At the r2SCAN+rVV10 level, ordered WTe₀.₂₅S₁.₇₅ (R3m, #160) shows a hole mass (harmonic mean over directions) of 0.788 m_e.

At the LDA level, ordered NaSe₀.₅S₀.₅ (P6₃mc, #186) (+1.6% (101̄0) biaxial strain) shows a hole mass (harmonic mean over directions) of 0.522 m_e, an energy relative to the unstrained cell of 1.294 meV/atom and a mean in-plane stress, positive in tension of 0.771 GPa.

At the WC level, MgZn4SSe4 (R3m) shows a hole mass (harmonic mean over directions) of 0.318 m_e.

According to r2SCAN, C₆H₁₇BiN₂O₅ (P1̄, #2) (remark: doubtful) has a hole mass (harmonic mean over directions) of 7.100 m_e.